1. CuSn4 (P4/nbm): MS0 (remark: doubtful: it includes the strain energy of another functional's geometry) E_f 0.00 eV atom⁻¹
2. Ti3PN (Cmcm): HSE (remark: doubtful: it includes the strain energy of another functional's geometry) E_f -1.54 eV atom⁻¹
3. NbRhNi (Amm2): DFT-LDA (remark: doubtful: it includes the strain energy of another functional's geometry) E_f -0.33 eV atom⁻¹
4. Ni5Ga2Sb (I4/mmm): SevenNet-0 (machine-learned potential) E_f -0.29 eV atom⁻¹
5. Fe3Pd5 (Cmmm): PET-OMat-S (machine-learned potential) E_f -0.08 eV atom⁻¹
6. V2Mo2Al3 (R-3m): GGA-PBEsol E_f -0.19 eV atom⁻¹
7. RbKPtTe2 (Imm2): r2SCAN+rVV10 (remark: doubtful: it includes the strain energy of another functional's geometry) E_f -0.94 eV atom⁻¹
8. CdHg4SSe4 (Imm2): HSE (remark: doubtful: it includes the strain energy of another functional's geometry) E_f -0.39 eV atom⁻¹
9. strontium orthostannate (P4_2/ncm): HSE E_f -2.44 eV atom⁻¹
10. SrAu2SiTe3Se (P1): r²SCAN E_f -0.62 eV atom⁻¹
11. Hf3CoSi3 (C2/m): DFT-LDA (remark: doubtful: it includes the strain energy of another functional's geometry) E_f -0.93 eV atom⁻¹
12. Ba2AuIn4Ge3 (P-4m2): r2SCAN+SOC E_f -0.45 eV atom⁻¹
13. Zr4TiN5 (R-3m): HSE (remark: doubtful: it includes the strain energy of another functional's geometry) E_f -1.86 eV atom⁻¹
14. Sr2BiSbO2Te3 (Cm): HSE E_f -1.44 eV atom⁻¹
15. Mg2CdY3Cu3 (Amm2): DFT-LDA (remark: doubtful: it includes the strain energy of another functional's geometry) E_f -0.24 eV atom⁻¹
16. silver chloride (P4_2/mnm): DFT-LDA E_f -0.45 eV atom⁻¹ [experimental value: AgCl (Fm-3m): formation enthalpy -127.1 kJ/mol (298 K)]
17. HfRhSi (Pnma): r²SCAN E_f -1.12 eV atom⁻¹
18. ZrMo2O8 (C2/m): rSCAN (remark: doubtful: it includes the strain energy of another functional's geometry) E_f -2.59 eV atom⁻¹
19. W4AlIn3O16 (P-1): GGA-PBEsol E_f -2.00 eV atom⁻¹
20. YCo4Sn6 (I-42m): r2SCAN+rVV10 (remark: doubtful: it includes the strain energy of another functional's geometry) E_f -0.18 eV atom⁻¹
21. Zn2GaPN4 (Pmn2_1): PET-OMAD-S+D3(BJ) (machine-learned potential) E_f -0.61 eV atom⁻¹
22. K4ZnAs2 (R-3m): revTPSS E_f -0.44 eV atom⁻¹
23. V2TiMoO8 (Immm): DFT-LDA (remark: doubtful: it includes the strain energy of another functional's geometry) E_f -2.85 eV atom⁻¹
24. CrNiN2 (I-42d): SevenNet-l3i5 (machine-learned potential) E_f -0.25 eV atom⁻¹
25. Li2CdLa3Pd3 (Amm2): OFR2 (remark: doubtful: it includes the strain energy of another functional's geometry) E_f -0.59 eV atom⁻¹
26. MnIr4 (I4/m): r²SCAN (remark: not the ground state) E_f -0.17 eV atom⁻¹
27. Mg3Pd3Ga2 (Cmcm): r2SCAN-L (remark: doubtful: it includes the strain energy of another functional's geometry) E_f -0.53 eV atom⁻¹
28. Ba6Zn2HgIn3 (Immm): SCAN+rVV10 (remark: doubtful: it includes the strain energy of another functional's geometry) E_f -0.47 eV atom⁻¹
29. NiAg2Al4 (I4mm): r²SCAN (remark: doubtful: it includes the strain energy of another functional's geometry) E_f -0.16 eV atom⁻¹
30. YLF (I4_1/a): r²SCAN E_f -4.06 eV atom⁻¹
31. ZrReS4 (C2/m), sheet, 1 layer: r2SCAN+rVV10 E_f -1.04 eV atom⁻¹
32. MgGa2GeN4 (I-42m): PBEsol+D3 (remark: doubtful: it includes the strain energy of another functional's geometry) E_f -0.83 eV atom⁻¹